DFT results

[r²SCAN] orthorhombic CdPbAsSb (I212121): heat of formation = -0.02 eV per atom
[PBEsol] SrCa2Te3 (Immm): heat of formation = -1.68 eV per atom
[HSE06] La2Al2SiGeO10 (C2): heat of formation = -3.08 eV per atom
[PET-OMat-S (machine-learned potential)] monoclinic ordered Sn0.25Ge0.5Si0.25SeS (P2): heat of formation = -0.36 eV per atom
[PBEsol] Nb2CoAl3 (P63/mmc): heat of formation = -0.46 eV per atom
[PBEsol] cubic Y4PoTe3 (Pm-3m): heat of formation = -1.27 eV per atom
[rev-vdW-DF2] tetragonal TlCuSe (P4/nmm), freestanding sheet, 1 layer: heat of formation = -0.15 eV per atom
[HSE06] monoclinic TaW2Mo4 (Cm) (remark: doubtful: it includes the strain energy of another functional's geometry): heat of formation = -0.09 eV per atom
[AM05] tetragonal MgCu2TiS4 (I-4): heat of formation = -0.83 eV per atom
[PBEsol] orthorhombic Cu3VSe2S2 (Cmm2): heat of formation = -0.55 eV per atom
[r²SCAN] tetragonal Sc2TiAs3 (I4/mmm): heat of formation = -1.38 eV per atom
[r2SCAN-L] trigonal WCuAl (P3112) (remark: doubtful: it includes the strain energy of another functional's geometry): heat of formation = 0.20 eV per atom